Calculated properties

With PET-MAD-S 1.6 (machine-learned potential), we obtain for cubic Li6CdCl8 (lithium cadmium chloride) in No. 225 (remark: without LO-TO splitting) a top optical phonon of 398 cm⁻¹.